{"formula": "InGaZnO4 in the amorphous phase", "case": "O atom (of a hydroxyl; neighbours Zn at 1.94 Å (which has 4 O), In at 2.09 Å (5 O); H at 0.972 Å; 0.97 Å from the defect) at interstitial H (charge +1; as a hydroxyl; nearest metals In at 2.6 Å, Ga at 2.7 Å, Zn at 2.7 Å, Zn at 2.8 Å and Ga at 3.0 Å)", "xc": "r2SCAN", "remark": "not checked against measurements; a learned potential made the glass; without the cell's charged background, about 0.2 eV higher per unit of positive charge; with the core hole its sign may differ", "O 1s XPS binding energy shift (initial-state approximation) referenced to the mean of all O sites in the defect-free film [eV]": 0.32, "initial-state oxygen 1s core-electron binding energy minus that of the same atom without the defect [eV]": 0.51}
{"formula": "non-crystalline In–Ga–Zn oxide with [In]:[Ga]:[Zn] = 1:3:2", "case": "O atom (neighbours Ga at 1.88 Å (which has 4 O), Ga at 1.93 Å (5 O), Zn at 1.93 Å (4 O)), quenched, defect-free, sample ID 1", "xc": "r2SCAN", "remark": "not checked against measurements; a learned potential made the glass", "O 1s XPS binding energy shift (initial-state approximation) referenced to the mean of all O sites in the defect-free film [eV]": 0.38}